First-principles data

r2SCAN+rVV10 run on La6AuTe2 in P-62m finished: stiffness matrix element C11 = 81.1 GPa, stiffness matrix element C12 = 32.7 GPa, stiffness matrix element C13 = 33.1 GPa, stiffness matrix element C33 = 76.3 GPa, stiffness matrix element C44 = 34.6 GPa
DFT-r2SCAN run on PdSi2 in Fm-3m (remark: elastically unstable) finished: stiffness matrix element C11 = 134 GPa, stiffness matrix element C12 = 141 GPa, stiffness matrix element C44 = 30.5 GPa
DFT-r2SCAN run on MnRh2Te2Se2 in C2/m finished: stiffness matrix element C44 = 45.1 GPa, stiffness matrix element C55 = 37.1 GPa, stiffness matrix element C66 = 22.2 GPa, stiffness matrix element C15 = -26.6 GPa, stiffness matrix element C25 = 1.7 GPa, stiffness matrix element C35 = -14.7 GPa
DFT-r2SCAN run on Y2Co2IrB6 in Cmmm finished: stiffness matrix element C44 = 150 GPa, stiffness matrix element C55 = 161 GPa, stiffness matrix element C66 = 148 GPa
DFT-r2SCAN run on PdAu3In3Sn3 in P3m1 finished: stiffness matrix element C11 = 107 GPa, stiffness matrix element C12 = 73.9 GPa, stiffness matrix element C13 = 55.4 GPa, stiffness matrix element C33 = 145 GPa, stiffness matrix element C44 = 26.2 GPa, stiffness matrix element C14 = -1.2 GPa
r2SCAN+U run on Mg3Ti9O20 in P1 finished: stiffness matrix element C44 = 84.2 GPa, stiffness matrix element C55 = 85.7 GPa, stiffness matrix element C66 = 76.1 GPa, stiffness matrix element C14 = 0.0 GPa, stiffness matrix element C15 = 0.0 GPa, stiffness matrix element C16 = 10.4 GPa
r2SCAN+U run on SrCaNi(PO4)2 in P-1 finished: stiffness matrix element C11 = 138 GPa, stiffness matrix element C12 = 56.0 GPa, stiffness matrix element C13 = 67.8 GPa, stiffness matrix element C22 = 151 GPa, stiffness matrix element C23 = 51.9 GPa, stiffness matrix element C33 = 143 GPa
DFT-r2SCAN run on Ti3Cu2Al4 in C2/m finished: stiffness matrix element C11 = 253 GPa, stiffness matrix element C12 = 72.6 GPa, stiffness matrix element C13 = 58.3 GPa, stiffness matrix element C22 = 260 GPa, stiffness matrix element C23 = 73.9 GPa, stiffness matrix element C33 = 245 GPa